1. rock-salt NbN, at 4 GPa: PBE density of states within about 0.2 eV of the Fermi energy 0.454 states/eV per atom, Fermi velocity averaged over the Fermi surface 8.510 10⁵ m/s
2. GaSn$_{4}$ (space group Ccce, No. 68): PBEsol (remark: doubtful) density of states within about 0.2 eV of the Fermi energy 0.551 states/eV per atom
3. ScCo$_{4}$Si (space group P-6m2, No. 187), -1.2% biaxial strain in the (0001) plane: PBEsol density of states within about 0.2 eV of the Fermi energy 1.222 states/eV per atom, spin polarisation near the Fermi level -55.64 %, max. atomic spin moment m$_{s}$ 1.243 μ_B
4. NaGdGa$_{6}$ (space group P4/mmm, No. 123), -4.5% biaxial strain in the (110) plane, other dimensions held: PW91 density of states within about 0.2 eV of the Fermi energy 0.448 states/eV per atom, spin polarisation near the Fermi level -9.12 %, max. atomic spin moment m$_{s}$ 6.968 μ_B
5. TiOH$_{2}$ (space group P4/mmm, No. 123): LDA (VWN) density of states within about 0.2 eV of the Fermi energy 0.046 states/eV per atom
6. MoRuSi (space group P-62m, No. 189): PBEsol (remark: doubtful: the average over energy may be far from the value at the Fermi level itself, and can even change the other way) density of states within about 0.2 eV of the Fermi energy 1.024 states/eV per atom
7. LuTaP$_{2}$Cl$_{2}$ (space group R-3m, No. 166), at 6 GPa: optB88-vdW density of states within about 0.2 eV of the Fermi energy 0.497 states/eV per atom
8. NaCl-type InTe, -1% uniaxial strain along [001]: PW91 density of states within about 0.2 eV of the Fermi energy 0.504 states/eV per atom, Fermi velocity averaged over the Fermi surface 9.164 10⁵ m/s
9. Pt$_{2}$Cu$_{3}$Al$_{5}$ (space group P4/mmm, No. 123), +0.75% biaxial strain in the (001) plane: r2SCAN (remark: doubtful) density of states within about 0.2 eV of the Fermi energy 0.264 states/eV per atom
10. LaB$_{6}$ (space group Pm-3m, No. 221), -3% biaxial strain in the (111) plane: PBEsol density of states within about 0.2 eV of the Fermi energy 0.133 states/eV per atom, strain energy per atom 19.77 meV/atom, mean biaxial stress (tension positive) -10.36 GPa
11. LaZnSbO (space group P4/nmm, No. 129): LDA (remark: doubtful) density of states within about 0.2 eV of the Fermi energy 0.035 states/eV per atom
12. Fe$_{4}$Co (space group Fmmm, No. 69), +1% biaxial strain in the (001) plane: PBEsol (remark: doubtful) density of states within about 0.2 eV of the Fermi energy 0.829 states/eV per atom
13. Sr$_{2}$TiNbO$_{6}$ (space group I4/m, No. 87), -2% uniaxial strain along [100]: r2SCAN density of states within about 0.2 eV of the Fermi energy 0.219 states/eV per atom, strain energy per atom 4.040 meV/atom, uniaxial tensile stress (negative in compression) -4.943 GPa
14. SnReSe$_{4}$ (space group P2/m, No. 10), at 1.5 GPa: rev-vdW-DF2 density of states within about 0.2 eV of the Fermi energy 0.630 states/eV per atom, max. atomic spin moment m$_{s}$ 0.000 μ_B
15. post-perovskite CaIrO$_{3}$, +0.5% biaxial strain in the (001) plane: PBE density of states within about 0.2 eV of the Fermi energy 0.497 states/eV per atom, spin polarisation near the Fermi level -23.91 %, max. atomic spin moment m$_{s}$ 0.343 μ_B, strain energy per atom 0.519 meV/atom, mean biaxial stress (tension positive) 1.628 GPa
16. Pb$_{3}$Si$_{5}$ (space group Pmm2, No. 25): RPBE density of states within about 0.2 eV of the Fermi energy 0.262 states/eV per atom